Within WC, ordered Ba0.25Sr0.75Si2 (P-3m1) (remark: doubtful: it includes the strain energy of another functional's geometry) is found to have an energy relative to the composition-weighted average of BaSi2 and SrSi2 in their P-3m1 forms of 2.637 meV atom⁻¹.